Calculations on C₁₃H₁₆N₄O₇ (#2) with r2SCAN+rVV10 yield a mean Bader atomic volume of carbon of 8.0 Å³, a mean Bader atomic volume of hydrogen of 4.7 Å³, a mean Bader atomic volume of oxygen of 16.4 Å³ and a mean Bader atomic volume of nitrogen of 14.4 Å³.

With r2SCAN meta-GGA, we obtain for Bi₂NiZr₄ (#140) a mean Bader atomic volume of zirconium of 17.5 Å³, a mean Bader atomic volume of nickel of 18.4 Å³ and a mean Bader atomic volume of bismuth of 36.6 Å³.

With r2SCAN meta-GGA, we obtain for Sr₂SeO₄F₂ (#15) a mean Bader atomic volume of strontium of 16.4 Å³, a mean Bader atomic volume of selenium of 8.0 Å³, a mean Bader atomic volume of oxygen of 15.3 Å³ and a mean Bader atomic volume of fluorine of 14.3 Å³.

Calculations on Ga₂CuSeS₃ (#1) with r2SCAN meta-GGA yield a mean Bader atomic volume of copper of 13.7 Å³, a mean Bader atomic volume of gallium of 13.0 Å³, a mean Bader atomic volume of selenium of 29.2 Å³ and a mean Bader atomic volume of sulfur of 26.6 Å³.

With r2SCAN+rVV10, we obtain for GaTl₅I₆ (#12) a mean Bader atomic volume of thallium of 33.5 Å³, a mean Bader atomic volume of gallium of 25.6 Å³ and a mean Bader atomic volume of iodine of 49.2 Å³.

With r2SCAN meta-GGA, we obtain for CuTi₄Si₄ (#12) a mean Bader atomic volume of titanium of 10.7 Å³, a mean Bader atomic volume of copper of 14.1 Å³ and a mean Bader atomic volume of silicon of 18.3 Å³.

Calculations on IrCr₂B₂ (#58) with r2SCAN meta-GGA yield a mean Bader atomic volume of chromium of 9.0 Å³, a mean Bader atomic volume of iridium of 17.3 Å³ and a mean Bader atomic volume of boron of 7.8 Å³.

With r2SCAN+rVV10, we obtain for C₅H₆OS (#19) a mean Bader atomic volume of carbon of 10.8 Å³, a mean Bader atomic volume of hydrogen of 6.4 Å³, a mean Bader atomic volume of oxygen of 13.6 Å³ and a mean Bader atomic volume of sulfur of 24.6 Å³.

With r2SCAN+rVV10, we obtain for Sc₅SbTe₄ (#71) a mean Bader atomic volume of scandium of 12.5 Å³, a mean Bader atomic volume of antimony of 38.2 Å³ and a mean Bader atomic volume of tellurium of 37.7 Å³.

With r2SCAN meta-GGA, we obtain for La2MgRhO6 (P21/c) a mean Bader atomic volume of lanthanum of 17.5 Å³, a mean Bader atomic volume of magnesium of 4.4 Å³, a mean Bader atomic volume of rhodium of 10.5 Å³ and a mean Bader atomic volume of oxygen of 12.2 Å³.

Calculations on Ba2MgAu3Ge4 (P-4m2) with r2SCAN meta-GGA yield a mean Bader atomic volume of barium of 25.6 Å³, a mean Bader atomic volume of magnesium of 7.2 Å³, a mean Bader atomic volume of gold of 26.5 Å³ and a mean Bader atomic volume of germanium of 23.2 Å³.

Calculations on CuCo₂Nb (#123) with r2SCAN meta-GGA yield a mean Bader atomic volume of niobium of 12.6 Å³, a mean Bader atomic volume of cobalt of 12.3 Å³ and a mean Bader atomic volume of copper of 11.9 Å³.

Calculations on BaSrGe2 (Pmc21) with r2SCAN meta-GGA yield a mean Bader atomic volume of barium of 30.3 Å³, a mean Bader atomic volume of strontium of 22.7 Å³ and a mean Bader atomic volume of germanium of 35.0 Å³.

With r2SCAN meta-GGA, we obtain for CrFe4Al3 (P4/mmm) a mean Bader atomic volume of chromium of 11.0 Å³, a mean Bader atomic volume of iron of 16.3 Å³ and a mean Bader atomic volume of aluminum of 7.1 Å³.

With r2SCAN+rVV10, we obtain for UY₂Li₂Se₆ (#12) a mean Bader atomic volume of lithium of 4.1 Å³, a mean Bader atomic volume of yttrium of 15.0 Å³, a mean Bader atomic volume of uranium of 20.5 Å³ and a mean Bader atomic volume of selenium of 36.4 Å³.

With r2SCAN meta-GGA, we obtain for V5Zn (Cmmm) a mean Bader atomic volume of vanadium of 13.2 Å³ and a mean Bader atomic volume of zinc of 16.0 Å³.

With r2SCAN meta-GGA, we obtain for Zr2PtBe2 (P4/mbm) a mean Bader atomic volume of zirconium of 14.4 Å³, a mean Bader atomic volume of platinum of 29.5 Å³ and a mean Bader atomic volume of beryllium of 7.4 Å³.

Calculations on AcTl₅S₄ (#12) with r2SCAN+rVV10 yield a mean Bader atomic volume of thallium of 31.2 Å³, a mean Bader atomic volume of actinium of 24.4 Å³ and a mean Bader atomic volume of sulfur of 30.0 Å³.

With r2SCAN meta-GGA, we obtain for In₈CoHo₂ (#123) a mean Bader atomic volume of holmium of 17.8 Å³, a mean Bader atomic volume of cobalt of 15.7 Å³ and a mean Bader atomic volume of indium of 24.7 Å³.

Calculations on Mg3HfCu8 (P3m1) with r2SCAN meta-GGA yield a mean Bader atomic volume of magnesium of 6.0 Å³, a mean Bader atomic volume of hafnium of 15.9 Å³ and a mean Bader atomic volume of copper of 16.9 Å³.

Calculations on IrFe₂Hf₃ (#123) with r2SCAN meta-GGA yield a mean Bader atomic volume of hafnium of 13.5 Å³, a mean Bader atomic volume of iron of 17.1 Å³ and a mean Bader atomic volume of iridium of 22.4 Å³.

Calculations on ZnAu₂Zr (#59) with r2SCAN meta-GGA yield a mean Bader atomic volume of zirconium of 13.2 Å³, a mean Bader atomic volume of gold of 22.3 Å³ and a mean Bader atomic volume of zinc of 13.3 Å³.

With r2SCAN meta-GGA, we obtain for Ga₂Ru₃Cr (#123) a mean Bader atomic volume of chromium of 9.6 Å³, a mean Bader atomic volume of ruthenium of 16.3 Å³ and a mean Bader atomic volume of gallium of 10.8 Å³.

Calculations on Pd₅GeAs (#123) with r2SCAN meta-GGA yield a mean Bader atomic volume of palladium of 16.0 Å³, a mean Bader atomic volume of germanium of 14.1 Å³ and a mean Bader atomic volume of arsenic of 14.4 Å³.

Calculations on RuCo₂Zr₆ (#71) with r2SCAN meta-GGA yield a mean Bader atomic volume of zirconium of 17.3 Å³, a mean Bader atomic volume of cobalt of 19.1 Å³ and a mean Bader atomic volume of ruthenium of 28.6 Å³.

With r2SCAN meta-GGA, we obtain for L12 Tl₃Tm a mean Bader atomic volume of thulium of 18.2 Å³ and a mean Bader atomic volume of thallium of 28.4 Å³.

Calculations on TiZr₄Hf₃ (#25) with r2SCAN meta-GGA yield a mean Bader atomic volume of hafnium of 26.5 Å³, a mean Bader atomic volume of zirconium of 19.8 Å³ and a mean Bader atomic volume of titanium of 19.6 Å³.

With r2SCAN meta-GGA, we obtain for AlZn₆Pd₂ (#12) a mean Bader atomic volume of palladium of 19.4 Å³, a mean Bader atomic volume of zinc of 14.0 Å³ and a mean Bader atomic volume of aluminum of 8.1 Å³.

Calculations on La₄SbTe₃ (#139) with r2SCAN+rVV10 yield a mean Bader atomic volume of lanthanum of 24.7 Å³, a mean Bader atomic volume of antimony of 44.6 Å³ and a mean Bader atomic volume of tellurium of 42.8 Å³.

Calculations on PdCrTi₂ (#123) with r2SCAN meta-GGA yield a mean Bader atomic volume of titanium of 10.7 Å³, a mean Bader atomic volume of chromium of 16.6 Å³ and a mean Bader atomic volume of palladium of 20.8 Å³.

Calculations on AuCu₂La (#63) with r2SCAN meta-GGA yield a mean Bader atomic volume of lanthanum of 21.0 Å³, a mean Bader atomic volume of copper of 16.0 Å³ and a mean Bader atomic volume of gold of 24.1 Å³.

Calculations on MgMn2Au8 (C2/m) with r2SCAN meta-GGA yield a mean Bader atomic volume of magnesium of 5.6 Å³, a mean Bader atomic volume of manganese of 11.2 Å³ and a mean Bader atomic volume of gold of 19.9 Å³.